DFT results

compound & case & method & remark & result \\
\hline
amorphous-phase Ga$_{2}$O$_{3}$ & O atom (bonded to 3 Ga; 2.07 Å from the defect) at an O vacancy (charge 0; the missing O was bonded to 3 Ga; nearest metals Ga at 2.1 Å, Ga at 2.1 Å, Ga at 2.3 Å, Ga at 3.0 Å and Ga at 3.2 Å) & r²SCAN & such values missed their lab check; a learned potential made the glass & ¹⁷O QCC (C_Q) 4.69 MHz; EFG asymmetry parameter η 0.17 \\
amorphous InGaZnO_x (In/Ga/Zn molar ratio 1/2/1) & O atom (bonded to 3 Ga; 3.66 Å from the defect) at an O vacancy holding one H (charge -1; as H on metal; the missing O was bonded to 1 In, 1 Ga and 1 Zn; nearest metals Ga at 1.6 Å, Zn at 1.7 Å, In at 2.5 Å, Zn at 3.2 Å and Ga at 3.2 Å) & HSE06 on r2SCAN geometries & such values missed their lab check; a learned potential made the glass; metals trap two of the electrons, and in HSE06 such forms are almost never as stable as charge +1 & ¹⁷O QCC (C_Q) 5.50 MHz \\
amorphous In-Ga oxide (In:Ga = 1:2) & O atom (bonded to 1 In and 2 Ga; 1.82 Å from the defect) at interstitial H (charge -1; as a hydroxyl; nearest metals Ga at 2.4 Å, Ga at 2.6 Å, In at 2.6 Å, Ga at 2.7 Å and In at 3.0 Å) & r²SCAN & such values missed their lab check; a learned potential made the glass; metals trap two of the electrons, and in HSE06 such forms are almost never as stable as charge +1 & ¹⁷O QCC (C_Q) 3.24 MHz; EFG asymmetry parameter η 0.67 \\
amorphous Ga-Zn oxide (Ga:Zn = 5:1) & O atom (bonded to 3 Ga and 1 Zn; to 2 Ga and 1 Zn without the defect; 2.88 Å from the defect) at an O vacancy (charge +2; the missing O was bonded to 2 Ga and 1 Zn; nearest metals Zn at 2.2 Å, Ga at 2.4 Å, Ga at 2.9 Å, Zn at 3.3 Å and Ga at 3.3 Å) & LAK on r2SCAN geometries & such values missed their lab check; a learned potential made the glass; includes a lasting rearrangement of the glass & ¹⁷O QCC (C_Q) 5.36 MHz \\
a-GaZnO (Ga:Zn = 1:5) & O atom (bonded to 4 Zn; 3.51 Å from the defect) at interstitial H (charge -1; as a hydroxyl; nearest metals Ga at 2.2 Å, Ga at 2.5 Å, Zn at 2.6 Å, Zn at 2.6 Å and Zn at 2.9 Å) & HSE06 on r2SCAN geometries & such values missed their lab check; a learned potential made the glass; it may ionize in a larger cell; metals trap two of the electrons, and in HSE06 such forms are almost never as stable as charge +1 & ¹⁷O QCC (C_Q) -3.03 MHz \\
amorphous InGaZnO_x (In/Ga/Zn molar ratio 1/4/1) & O atom (bonded to 3 In; 2.89 Å from the defect) at interstitial H (charge -1; as H on metal; nearest metals Ga at 1.7 Å, Zn at 1.9 Å, Zn at 2.6 Å, Ga at 3.1 Å and Ga at 3.3 Å) & r²SCAN & such values missed their lab check; a learned potential made the glass; usually not the lowest form at this charge & ¹⁷O QCC (C_Q) 3.99 MHz; EFG asymmetry parameter η 0.80 \\
amorphous InGaZnO_x (In/Ga/Zn molar ratio 2/3/1) & O atom (bonded to 1 In and 3 Ga; 3.00 Å from the defect) at an O vacancy holding one H (charge -1; as H on metal; the missing O was bonded to 1 In, 1 Ga and 2 Zn; nearest metals Zn at 1.8 Å, Zn at 1.9 Å, Ga at 2.1 Å, In at 2.4 Å and In at 3.4 Å) & HSE06 on r2SCAN geometries & such values missed their lab check; a learned potential made the glass; metals trap two of the electrons, and in HSE06 such forms are almost never as stable as charge +1 & ¹⁷O QCC (C_Q) 3.00 MHz \\
amorphous Ga-Zn oxide (Ga:Zn = 1:1) & O atom (bonded to 2 Ga and 1 Zn; 2.04 Å from the defect) at an O vacancy (charge 0; the missing O was bonded to 2 Ga and 2 Zn; nearest metals Ga at 1.2 Å, Ga at 1.6 Å, Zn at 2.4 Å, Zn at 2.4 Å and Zn at 3.4 Å) & r²SCAN & such values missed their lab check; a learned potential made the glass & ¹⁷O QCC (C_Q) 5.50 MHz; EFG asymmetry parameter η 0.55 \\
a-GaZnO (Ga:Zn = 1:2) & O atom (of a hydroxyl; neighbours Ga at 2.02 Å (which has 4 O), Zn at 2.03 Å (4 O), Zn at 2.24 Å (5 O); H at 0.970 Å; 0.97 Å from the defect) at an O vacancy holding two H (charge +2; as one H on metal and a hydroxyl; the missing O was bonded to 1 Ga and 3 Zn; nearest metals Ga at 1.7 Å, Zn at 2.3 Å, Zn at 2.8 Å, Zn at 3.0 Å and Zn at 3.4 Å) & r²SCAN & such values missed their lab check; a learned potential made the glass & ¹⁷O QCC (C_Q) -5.87 MHz; EFG asymmetry parameter η 0.35 \\
a-InGaO (In:Ga = 1:1) & O atom (bonded to 1 In and 2 Ga at 1.84 to 2.19 Å), sample 8, generated by quenching, no defect introduced & LAK on r2SCAN geometries & such values missed their lab check; a learned potential made the glass & ¹⁷O QCC (C_Q) 3.22 MHz \\
amorphous InGaZnO_x (In/Ga/Zn molar ratio 2/1/3) & O atom (bonded to 1 In and 2 Ga; 3.34 Å from the defect) at an O vacancy holding one H (charge -1; as H on metal; the missing O was bonded to 3 In; nearest metals In at 2.1 Å, In at 2.6 Å, In at 2.6 Å, Ga at 2.6 Å and Ga at 3.1 Å) & LAK on r2SCAN geometries & such values missed their lab check; a learned potential made the glass; the structure isn't a minimum in HSE06; it may ionize in a larger cell; metals trap two of the electrons, and in HSE06 such forms are almost never as stable as charge +1 & ¹⁷O QCC (C_Q) 3.72 MHz \\
amorphous In-Ga-Zn oxide (In:Ga:Zn = 1:3:2) & O atom (bonded to 2 In and 2 Ga; 3.96 Å from the defect) at interstitial H (charge -1; as a hydroxyl; nearest metals Ga at 2.3 Å, Zn at 2.4 Å, Zn at 2.7 Å, In at 2.8 Å and Ga at 2.8 Å) & LAK on r2SCAN geometries & such values missed their lab check; a learned potential made the glass; metals trap two of the electrons, and in HSE06 such forms are almost never as stable as charge +1; includes a lasting rearrangement of the glass & ¹⁷O QCC (C_Q) 3.35 MHz \\